We ran r2SCAN on a Zn atom (neighbours O at 1.92, 1.93 and 1.95 Å; H at 1.68 Å; nearest metal In at 2.99 Å; 1.68 Å from the defect) at an O vacancy holding two H (charge 0; as two H on metals; the missing O was bonded to 2 In and 1 Zn; nearest metals Zn at 1.8 Å, In at 1.9 Å, In at 2.4 Å, In at 3.1 Å and Zn at 3.6 Å) in amorphous In-Zn oxide (In:Zn = 1:2) (remark: such values missed their lab check; a learned potential made the glass) and found that its zinc-67 quadrupolar coupling C_Q is 15.0 MHz and its quadrupolar asymmetry is 0.74.